DFT results

trigonal Sc<sub>3</sub>C<sub>2</sub> (No. 156)
functional: r²SCAN
shear elastic modulus: 66 GPa
Young's modulus (Y): 163 GPa

rhombohedral Hf<sub>2</sub>ScBaN<sub>4</sub> (No. 166)
functional: r²SCAN
shear elastic modulus: 132 GPa
Young's modulus (Y): 318 GPa

tetragonal CrMo<sub>4</sub>Ge<sub>3</sub> (No. 140)
functional: r²SCAN
shear elastic modulus: 104 GPa
Young's modulus (Y): 267 GPa

Lu5Bi3S12 (Pm)
functional: r2SCAN+rVV10
shear elastic modulus: 31 GPa
Young's modulus (Y): 81 GPa

GdHfTaO6 (P21/c)
functional: r²SCAN
shear elastic modulus: 74 GPa
Young's modulus (Y): 192 GPa

cubic Ta<sub>3</sub>Cs<sub>2</sub>IO<sub>12</sub> (No. 212)
functional: r²SCAN
shear elastic modulus: 87 GPa
Young's modulus (Y): 212 GPa

monoclinic Al<sub>8</sub>InZn<sub>6</sub>Sb<sub>9</sub>Te<sub>6</sub> (No. 5)
functional: r2SCAN+rVV10
shear elastic modulus: 28 GPa
Young's modulus (Y): 70 GPa

hexagonal WZr<sub>7</sub>B<sub>16</sub> (No. 191)
functional: DFT-LDA
shear elastic modulus: 238 GPa
Young's modulus (Y): 553 GPa

monoclinic Bi<sub>2</sub>SnIn<sub>4</sub>Te (No. 8)
functional: r2SCAN+rVV10
shear elastic modulus: 17 GPa
Young's modulus (Y): 45 GPa

rhombohedral HfYN<sub>2</sub> (No. 166)
functional: GGA-PBEsol
shear elastic modulus: 165 GPa
Young's modulus (Y): 398 GPa

BaLa7SbAs5S2 (Pmma)
functional: r2SCAN+rVV10
shear elastic modulus: 40 GPa
Young's modulus (Y): 99 GPa

Li4ScHf2N5 (P21/c)
functional: r²SCAN
shear elastic modulus: 131 GPa
Young's modulus (Y): 306 GPa

barium titanium nitride (BaTiN2) (P4/nmm)
functional: r²SCAN
shear elastic modulus: 49 GPa
Young's modulus (Y): 129 GPa

monoclinic Na<sub>2</sub>HfNbSi<sub>2</sub>O<sub>12</sub>P (No. 9)
functional: r²SCAN
shear elastic modulus: 55 GPa
Young's modulus (Y): 139 GPa

orthorhombic GaTeI (No. 62)
functional: r2SCAN+rVV10
shear elastic modulus: 11 GPa
Young's modulus (Y): 28 GPa

CuTa2S4 (Pmn21)
functional: r²SCAN
shear elastic modulus: 51 GPa
Young's modulus (Y): 130 GPa

orthorhombic AlNiSc (No. 74)
functional: r²SCAN
shear elastic modulus: 73 GPa
Young's modulus (Y): 183 GPa

tetragonal AuW<sub>2</sub>Ti (No. 129)
functional: r²SCAN
shear elastic modulus: 105 GPa
Young's modulus (Y): 272 GPa

Li6Ba8Mg2NF23 (Imm2)
functional: r²SCAN
shear elastic modulus: 45 GPa
Young's modulus (Y): 111 GPa

tetragonal Zr<sub>4</sub>HfGe<sub>3</sub> (No. 140)
functional: r²SCAN
shear elastic modulus: 59 GPa
Young's modulus (Y): 153 GPa

LiBC (P-6m2)
functional: r²SCAN
shear elastic modulus: 126 GPa
Young's modulus (Y): 298 GPa

monoclinic CuBaB<sub>2</sub>O<sub>5</sub> (No. 5)
functional: r²SCAN
shear elastic modulus: 26 GPa
Young's modulus (Y): 69 GPa

Lu2S3 (Fddd)
functional: r²SCAN
shear elastic modulus: 38 GPa
Young's modulus (Y): 94 GPa

EuAg23MgAl7F48 (P1)
functional: r²SCAN
shear elastic modulus: 12 GPa
Young's modulus (Y): 33 GPa

monoclinic Zr<sub>2</sub>SmN<sub>3</sub> (No. 12)
functional: r²SCAN
shear elastic modulus: 149 GPa
Young's modulus (Y): 365 GPa

trigonal NbKN<sub>2</sub> (No. 152)
functional: r²SCAN
shear elastic modulus: 42 GPa
Young's modulus (Y): 107 GPa

W9Tc11Zn3Si37 (P4mm)
functional: r²SCAN
shear elastic modulus: 171 GPa
Young's modulus (Y): 409 GPa

cubic Lu<sub>3</sub>Ga<sub>5</sub>O<sub>12</sub> (LuGG) (No. 230)
functional: r²SCAN
shear elastic modulus: 92 GPa
Young's modulus (Y): 237 GPa

monoclinic Pt<sub>3</sub>Ni<sub>5</sub> (No. 10)
functional: r²SCAN
shear elastic modulus: 96 GPa
Young's modulus (Y): 250 GPa

rhombohedral Pd<sub>20</sub>Sb<sub>7</sub> (No. 148)
functional: r²SCAN
shear elastic modulus: 30 GPa
Young's modulus (Y): 85 GPa

rhombohedral AlSbO<sub>3</sub> (No. 148)
functional: r2SCAN+rVV10
shear elastic modulus: 35 GPa
Young's modulus (Y): 86 GPa

cubic PtBa<sub>3</sub>O (No. 221)
functional: r2SCAN+rVV10
shear elastic modulus: 14 GPa
Young's modulus (Y): 37 GPa